Computed values

| Compound | Space group | Case | Method | Remark | Result |
|---|---|---|---|---|---|
| WNi₉Sn₂ | P4/mmm | Sn-site Cd (Cd_Sn), 1 of 8 replaced | BEEF-vdW | doubtful: it includes the strain energy of another functional's geometry | substitution energy 0.55 eV |
| WTaAs₃(100) surface | C2/m | 11.0 Å thin film | r2SCAN+SOC | doubtful: it includes the strain energy of another functional's geometry | surface energy 0.66 J/m² |
| MgHgSe2 | Pna21 | - | HSE06 | - | formation energy -0.86 eV per atom |
| Zr2WTi2C5 | R3m | neutral W vacancy, 40-atom cell | BEEF-vdW | - | density of states within about 0.4 eV of the Fermi level 0.252 states/eV per atom |
| Bi₃SbS₃Te₃ | Cm | S-site P (P_S) (next to 3 Bi), 1 of 9 replaced | HSE06+D3(BJ) | - | theoretical widest gap near the Fermi level 0.515 eV; theoretical gap between filled and empty levels 0.000 eV |
| Ni₂CuAl₄(010) surface | Amm2 | 6.9 Å thin film | r2SCAN | - | mean distance to the nearest neighbour 2.451 Å; distance between the film's outermost nuclei 5.550 Å; shortest distance between two atoms 2.353 Å |
| Zr₂O | P3̄m1 | O-site N (N_O), 1 of 9 replaced | r2SCAN | - | substitution energy 1.57 eV |
| W₂TiSi₂C₅ | P3m1 | neutral Si vacancy defect (Vac_Si) (site 2 of 2), relative to the pure elements, supercell of 40 atoms | PBEsol | - | formation energy 3.85 eV |
| Cs₂SeF₂Cl₄ | I4/mmm | neutral Cs vacancy defect (Vac_Cs), calculated in a cell of 36 atoms | PBEsol | - | theoretical widest gap near the Fermi level 2.668 eV; theoretical gap between filled and empty levels 0.000 eV |
| FePdNi6 | P-6m2 | - | PBEsol | - | lattice constant a 5.017 Å; lattice constant c 4.074 Å |
| GaAlAsSb | R3m | (11-20) surface, 6.3 Å film | r2SCAN+D4 | - | surface energy 0.77 J/m² |
| In2AlSb3 | Pmmn | (100) surface, 5.0 Å film | SOGGA | - | surface energy 0.39 J/m² |
| BaCaZn | C2/m | (010) surface, 6.7 Å film | HSEsol | - | density of states within about 0.2 eV of the Fermi level 0.896 states/eV per atom |
| NiSi₂ | Fm3̄m | Ni-site Sc (Sc_Ni), 1 of 8 replaced | r2SCAN | - | lattice constant a 5.489 Å; mean distance from the doped site to its 8 nearest neighbours 2.598 Å; change in volume per atom 5.672 % |
| ZrPd₂O₆ | P3̄1m | - | AM05 | doubtful: it includes the strain energy of another functional's geometry | formation energy -1.33 eV per atom |
| BaPd2InAl | P4/nmm | (100) surface, 9.1 Å film | r2SCAN+rVV10 | - | work function 3.38 eV |
| CsYSnCl₆(112̄0) surface | P312 | 10.8 Å thin film | HSE06 | - | ionization energy 7.01 eV |
| beta-NbPt₃ | - | Pt-site Mn (Mn_Pt) (site 3 of 4), 1 of 24 replaced | PBEsol | - | density of states within about 0.4 eV of the Fermi level 0.561 states/eV per atom; spin polarisation near the Fermi level -11.52 %; net spin moment of the cell 3.611 μB; largest spin moment on one atom 3.365 μB |
| CoPtCu2 | P4mm | - | r2SCAN | - | longitudinal speed of sound in a polycrystal 4.709 km/s; transverse speed of sound in a polycrystal 2.370 km/s; elastic Debye temperature 341.4 K |
| AgHg₂BSe₄ | I4̄ | - | PET-OMat-S+D3(BJ) (machine-learned potential) | - | volume 23.9 Å³ per atom |
| TlCdCrCl6 | P312 | (11-20) surface, 6.5 Å film | HSE06 | - | ionization energy 7.95 eV |
| Ba₂MgAu₆Al | R3̄m | - | PET-OMat-S (machine-learned potential) | - | lowest optical phonon at the zone centre (negative if imaginary) 30.47 cm⁻¹ |
| InSb3S2Te4 | Pm | - | HSE06+D3 | doubtful: the cells may differ in a second way, such as a distortion that only some of them made, so their differences needn't come from the stated change | volume 30.2 Å³ per atom |
| UWC₂(001) surface | Pnma | 11.0 Å thin film | r2SCAN+D3(BJ) | - | work function 4.88 eV |